DFT results

Task: estimate the r2SCAN result for an O vacancy near the interface of amorphous SiO2 on amorphous InGaZnO4 (model 2) (5.4 Å into the amorphous SiO2 from interface 1, total charge 0, reaction: Si-Si + H2S → Si-SH + H-Si) (remark: one path at one site in one model; an end point may not be fully relaxed; more than one step, with one saddle converged; the path dips below its start; only H's modes are counted; not checked against measurements).
Answer: ZPE(TS) − ZPE(initial state), H isotope -0.068 eV, zero-point energy of the transition state minus that of the reactant state, with deuterium -0.048 eV, zero-point vibrational energy correction to the reverse activation barrier, ordinary hydrogen (¹H) -0.096 eV, zero-point energy correction to the reverse barrier for deuterium -0.068 eV, zero-point energy correction to the reaction energy, with hydrogen 0.028 eV and zero-point energy contribution to ΔE of reaction, with deuterium 0.020 eV

Task: estimate the LDA result for wurtzite Ga0.75Sc0.25N with In on 2.08% of the cation sites (stress-free, one quasi-random Ga35Sc12InN48 cell, single domain) (remark: the same calculation in r2SCAN+rVV10 missed its lab check).
Answer: piezoelectric charge coefficient (d33) 9.5 pm/V, piezoelectric charge coefficient (d31) -3.9 pm/V, piezoelectric charge coefficient (d15) -3.9 pm/V and film piezoelectric modulus d33,f under substrate clamping, along c 5.85 pm/V